We ran r²SCAN on a cubic Ag<sub>3</sub>Sn<sub>2</sub>Si<sub>3</sub>P<sub>6</sub>(211) slab (I-43m) (remark: may be polar) and found that its surface formation energy is 0.90 J m⁻².

We ran HSE on tetragonal LaAlN<sub>2</sub> (I-42d) and found that its theoretical direct gap E<sub>g</sub>^dir is 3.41 eV and its theoretical band gap with SOC is 3.15 eV.

We ran DD-RSH-CAM with spin-orbit coupling on α-AgSbS<sub>2</sub> (C2/c) and found that its theoretical E<sub>g</sub>^dir − E<sub>g</sub> (DD-RSH-CAM) is 0.17 eV.

When rhombohedral Ni<sub>5</sub>O<sub>8</sub> (R-3m) is calculated with r2SCAN+U, the theoretical direct gap E<sub>g</sub>^dir is 1.36 eV.

When Be2GeSiN4 (I-4) is calculated with r²SCAN, the magnetic moment per atom is 0.00 μB/atom.

When LuSb₃O₆ (R3̄) (gap: HSE06, wavelength: 589, thickness: 500) is calculated with an independent-particle absorption spectrum (r2SCAN, shifted to HSE06's gap), the theoretical absorption onset offset E<sub>onset</sub> − E<sub>g</sub> is 0.16 eV, the 589 nm refractive index is 2.27 and the birefringence at a wavelength of 589 nm is 0.077.

When Be2In2Al2SeS7 (P1) is calculated with r2SCAN+rVV10, the shear modulus of elasticity is 31 GPa and the E is 78 GPa.

We ran r²SCAN on hexagonal Nb<sub>2</sub>BSe (P6<sub>3</sub>/mmc) and found that its E<sub>p</sub>,mid/E<sub>p</sub>,max of the three principal plasma energies is 1, its flat-surface absorptance averaged over the solar spectrum is 46 %, its luminous transmittance in daylight (10 nm film) is 36 %, its plasmonic figure of merit −ε′/ε″ at 633 nm is 0.03, its reflectance (633 nm) is 47 % and its reflectance difference between polarizations at 633 nm is 6 points.

When orthorhombic ordered PbTe<sub>0.5</sub>S<sub>0.5</sub> (Pmn2<sub>1</sub>) (temperature: 900, bands: hse06, carriers: holes, doping: 19) is calculated with r2SCAN's bands fitted to HSE06's (with spin-orbit coupling), the E<sub>CBM</sub> − E<sub>VBM</sub> of the bands used (HSE06+SOC) is 0.35 eV.

When orthorhombic Cs<sub>2</sub>NiInO<sub>4</sub> (Cmc2<sub>1</sub>) is calculated with r2SCAN+U, the largest atom-resolved magnetic moment is 1.89 μ_B, the μ<sub>0M</sub> is 0.00 T and the energy gain of the FM state over the most stable alternative spin configuration is -11 meV per magnetic atom.

We ran r2SCAN+D4 on monoclinic AsTe<sub>2</sub> (P2<sub>1</sub>/c) and found that its incompressibility is 19 GPa.

When orthorhombic Al<sub>9</sub>Sb<sub>7</sub>Te<sub>3</sub> (Imm2) is calculated with r2SCAN+rVV10, the incompressibility is 39 GPa.

We ran r²SCAN on cubic LiSc<sub>3</sub>O<sub>3</sub>N (Pm-3m) and found that its formation enthalpy is -3.02 eV atom⁻¹.

When hexagonal Re<sub>2</sub>OsIr (P-6m2) is calculated with r²SCAN, the theoretical density is 21.88 g/cm3, the energy relative to competing phases is 63 meV atom⁻¹, the energy of cohesion is 7.74 eV atom⁻¹ and the DOS at the Fermi level is 0.64 per eV per atom.

We ran strained cells' stresses (r2SCAN+rVV10) on rhombohedral Li<sub>6</sub>BaBi<sub>2</sub>Te (R3m) (temperature: 600, bands: hse06, carriers: electrons, doping: 19) and found that its input longitudinal modulus for the AMSET calculation is 57 GPa.

When orthorhombic AsCl<sub>2</sub>F (Pnma) is calculated with HSE06+D3, the theoretical bandgap energy is 5.44 eV.

When tetragonal Sc<sub>5</sub>GeS<sub>4</sub> (I4/m) is calculated with r²SCAN, the atomic volume is 18.4 Å³ per atom.

We ran r²SCAN on tetragonal NaBa<sub>2</sub>Ge<sub>2</sub> (P4/mbm) and found that its shear modulus of elasticity is 15 GPa and its E is 37 GPa.

When Ti4NbC3N2 (Immm) is calculated with r²SCAN, the atomic volume is 10.1 Å³ per atom.

When monoclinic Y<sub>4</sub>Al<sub>2</sub>O<sub>9</sub> is calculated with r²SCAN, the formation enthalpy is -3.71 eV atom⁻¹.

We ran r²SCAN on orthorhombic ThScGe<sub>2</sub> (Pmmn) and found that its incompressibility is 86 GPa.

We ran r2SCANh on Hf(CN2)F2 (P4/mmm) (remark: without LO-TO splitting) and found that its highest Γ-point phonon frequency is 2107 cm⁻¹.

When cubic Y<sub>3</sub>MgN (Pm-3m) is calculated with r²SCAN, the theoretical bandgap energy is 0.00 eV.

We ran GGA-PBEsol on Y4AuN3 (R-3m) and found that its atomic volume is 16.5 Å³ per atom.

When Be5H2Se4 (I-4) is calculated with r²SCAN, the theoretical density is 3.80 g/cm3, the energy relative to competing phases is 95 meV atom⁻¹ and the energy of cohesion is 3.68 eV atom⁻¹.

We ran HSE on orthorhombic CdZn<sub>2</sub>(CN<sub>2</sub>)<sub>3</sub> (F222) and found that its theoretical direct gap E<sub>g</sub>^dir is 4.78 eV.

When monoclinic ordered Cd<sub>0.5</sub>Zn<sub>0.5</sub>Sb (P2<sub>1</sub>/c) (temperature: 600, bands: hse06, carriers: holes, doping: 19) is calculated with perturbation theory (r2SCAN), the AMSET input high-frequency relative permittivity is 21.9.

When rhombohedral ZnInPS (R3m) is calculated with HSE, the theoretical direct gap E<sub>g</sub>^dir is 1.68 eV, the theoretical band gap with SOC is 1.63 eV, the theoretical density is 4.37 g/cm3 and the energy relative to competing phases is 64 meV atom⁻¹.

When monoclinic PrRuO<sub>4</sub> (P2<sub>1</sub>/c) is calculated with r2SCAN+U (remark: 4f moments left out), the magnetic moment per atom is 0.00 μB/atom.

We ran r2SCAN+rVV10 on an orthorhombic Cs<sub>2</sub>TeSe<sub>2</sub>(131) slab (Cmc2<sub>1</sub>) and found that its surface formation energy is 0.33 J m⁻².

When orthorhombic Nd<sub>2</sub>MgO<sub>3</sub> (Immm) is calculated with GGA-PBEsol (remark: 4f levels left out), the theoretical bandgap energy is 0.00 eV.

When monoclinic CsCuZnTiS<sub>4</sub> (Pc) is calculated with HSEsol, the theoretical bandgap energy is 3.01 eV.